[r2SCAN meta-GGA] fluorine-modified monoclinic ZrO2(-111) (formerly bare, O substituted by 2 F, 0.8 per nm²), recoil ejection of F from the surface, primary knock-on atom F, 0.18 Å deeper than the outermost atom, 2 F–Zr bonds to the slab, directed along the normal toward vacuum, 1.33 nm² cell, 0 K (remark: not checked against measurements): energy required to fully detach neutral F without re-optimisation of any atomic positions = 7.21 eV
[r2SCAN+rVV10 on r2SCAN geometries] HF-modified (0.9 nm⁻²) reconstructed a-Al2O3 surface with OH, recoil ejection of F from the surface, 1.11 nm² slab at 0 K, F launched along the outward normal from 0.72 Å below the top atom, 1 bond to substrate Al (remark: not checked against measurements; a learned potential made the glass): energy required to fully detach neutral F without re-optimisation of any atomic positions = 7.18 eV
[RPBE on r2SCAN geometries] amorphous HfO2 after 2.5 per nm² O-to-2 Br replacements on the bare surface, recoil ejection of Hf from the surface, outward normal recoil of Hf (3 Hf-O, 4 Hf-Br surface bonds, depth 1.62 Å below the top atom), cell area 1.19 nm², 0 K (remark: not checked against measurements; a learned potential made the glass): energy required to fully detach neutral Hf without re-optimisation of any atomic positions = 19.17 eV
[PBEsol on r2SCAN geometries] amorphous InGaZnO4 after 0.9 per nm² O-to-2 F replacements on the bare surface, recoil ejection of GaF from the surface, kick along the outward normal to the group GaF as a whole with ligands that it shared with its neighbours, which has 3 Ga-O, 1 Ga-F and 1 F-In bonds to the surface and whose Ga lies 1.48 Å below the highest atom, 1.16 nm² cell at 0 K (remark: not checked against measurements; a learned potential made the glass): frozen-geometry removal energy E_rem of neutral GaF = 8.79 eV
[r2SCAN meta-GGA] (100) surface of TiN, initially bare, with 5.6 chlorine atoms added per square nanometer, recoil ejection of TiCl from the surface, 0.71 nm² cell, 0 K, initial velocity along the outward normal given to the whole TiCl unit, which is anchored by 5 Ti-N bonds and whose Ti sits 2.25 Å below the top atom (remark: not checked against measurements): frozen-geometry removal energy E_rem of neutral TiCl = 8.04 eV
[r2SCAN meta-GGA] initially adsorbate-free Al(100) slab with F added at an areal density of 3.1 nm⁻², recoil ejection of AlF from the surface, kick along the outward normal to the group AlF as a whole with ligands that it shared with its neighbours, which has 7 Al-Al and 1 F-Al bonds to the surface and whose Al lies 3.82 Å below the highest atom, 1.27 nm² cell at 0 K (remark: this method missed its lab check on differences between elements' cohesive energies): frozen-geometry removal energy E_rem of neutral AlF = 4.93 eV
[RPBE on r2SCAN geometries] SiO2 α-quartz (0001) with 9.7 Q2 silanols per nm², subsequently modified by adding 0.7 HF per nm², recoil ejection of H2O from the surface, H2O kicked as a whole along the outward surface normal, no covalent bonds to the surface, O 0.68 Å below the highest atom, 1.44 nm² cell, 0 K (remark: not checked against measurements): frozen-geometry removal energy E_rem of neutral H2O = 0.45 eV
[r2SCAN meta-GGA] hydrogen-terminated silicon (111) surface (one H per topmost atom) after uptake of 2.6 HF per square nanometer, recoil ejection of F from the surface, outermost F coordinated to 1 Si of the surface, kicked straight out along the normal, lateral cell area 1.15 nm², 0 K (remark: this method missed its lab check on differences between elements' cohesive energies): energy required to fully detach neutral F without re-optimisation of any atomic positions = 6.76 eV
[HSE06 on r2SCAN geometries] rearranged form of bare β-Ga2O3(010), then modified (O replaced by 2 Cl: 0.7 per nm²), recoil ejection of GaCl from the surface, outward normal recoil on the GaCl moiety as a whole, bridging ligands shared with neighbours included, surface coordination 3 Ga-O/1 Cl-Ga, Ga 0.93 Å down from the highest atom, 1.37 nm² surface cell, 0 K (remark: not checked against measurements): frozen-geometry removal energy E_rem of neutral GaCl = 7.61 eV
[HSE06 on r2SCAN geometries] (110)-oriented Ge slab with each top Ge atom singly terminated by H, recoil ejection of H from the surface, outermost H coordinated to 1 Ge of the surface, kicked straight out along the normal, lateral cell area 1.36 nm², 0 K (remark: the same calculation in r2SCAN missed its lab check on differences between elements' cohesive energies): energy required to fully detach neutral H without re-optimisation of any atomic positions = 3.14 eV
[PBEsol on r2SCAN geometries] monolayer of MoS2, then modified (S replaced by 2 O: 2.9 per nm²), recoil ejection of SO from the surface, kick along the outward normal to the group SO as a whole, which has 2 S-O bonds to the surface and whose S lies 0.87 Å below the highest atom, 1.40 nm² cell at 0 K (remark: not checked against measurements): frozen-geometry removal energy E_rem of neutral SO = 3.66 eV
[PBEsol on r2SCAN geometries] initially adsorbate-free Mo(110) slab with H added at an areal density of 3.6 nm⁻², recoil ejection of H from the surface, outward normal impulse on an outermost hydrogen atom bound to the surface via 3 molybdenum neighbors, 0.84 nm² simulation cell at 0 K (remark: the same calculation in r2SCAN missed its lab check on differences between elements' cohesive energies): energy required to fully detach neutral H without re-optimisation of any atomic positions = 3.28 eV